DFT results

Within PBE+D3(BJ), HfSn2S6 (R-3, no. 148) is found to have a CBM effective mass of 0.49 m0.

Mg2TeSe (R-3m, no. 166) was studied in mBJ, where its CBM effective mass equals 0.28 m0.

Li4H4SeSO10 (P1) was studied in DFT (PBEsol), where its CBM effective mass equals 1.06 m0.

4H-stannic sulfide was studied in PBE+D3(BJ), where its CBM effective mass equals 0.37 m0.

Within GLLB-SC, MgZnSe2 (P63mc, no. 186) is found to have a CBM effective mass of 0.16 m0.

ScInN2 (R-3m, no. 166) was studied in DFT (LDA), where its CBM effective mass equals 0.66 m0.

Within DFT (PBE), Al5PAs4 (R3m, no. 160) is found to have a CBM effective mass of 0.33 m0.

A sheet of Ge2CO2 (I-4m2) (2 layers) was studied in LAK, where its CBM effective mass equals 0.31 m0.

Within DFT (PBEsol), ZrSn2GeSi2N8 (Pm, no. 6) is found to have a CBM effective mass of 0.29 m0.

Within DFT (PBEsol), BaPbSn2S4 (C2/m, no. 12) is found to have a CBM effective mass of 0.26 m0.

Within LDA (VWN), tetradymite Bi2Te2S (remark: doubtful: the gap is so narrow that the bands may be inverted) is found to have a CBM effective mass of 0.07 m0.

An ultrathin sheet of SnZnSe2 (R3m, no. 160) (1-layer) was studied in PBE+D3, where its CBM effective mass equals 0.44 m0.

MnZrO3 (R3c, no. 161) was studied in DFT (PBE) (remark: not the ground state), where its CBM effective mass equals 2.39 m0.

Mg2Cd2CaZnO6 (Cm) was studied in PBEsol+D3(BJ), where its CBM effective mass equals 0.25 m0.

Within DFT (PBEsol), BaSrTiZrO6 (Pmmm) is found to have a CBM effective mass of 0.58 m0.

Within GLLB-SC, an ultrathin sheet of boron nitride (BN) (P-6m2, no. 187) (1-layer) (remark: doubtful) is found to have a CBM effective mass of 1.30 m0.

ScAlMgO4 (R3m) was studied in DFT (LDA), where its CBM effective mass equals 0.43 m0.

Within DFT (PBE), Ba3SrCa2Mo2O12 (P-4m2) (remark: doubtful) is found to have a CBM effective mass of 0.90 m0.

Bi3SbSeS2Te3 (Cm, no. 8) was studied in PBE+D3, where its CBM effective mass equals 0.15 m0.

MgZnSiGeO6 (R3, no. 146) was studied in DFT (PBE), where its CBM effective mass equals 0.32 m0.

Within GLLB-SC, an ultrathin sheet of Al8Te4Se3S is found to have a CBM effective mass of 0.52 m0.

Within DFT (LDA), an ultrathin sheet of Sn5ZnO6 (Pm, no. 6) (1-layer) is found to have a CBM effective mass of 1.41 m0.

A sheet of 3R-WS2 (R3m) (1 layer) was studied in SCAN, where its CBM effective mass equals 0.28 m0.

Mg3SbAs (C2/m, no. 12) was studied in DFT (PBE) (remark: doubtful), where its CBM effective mass equals 0.25 m0.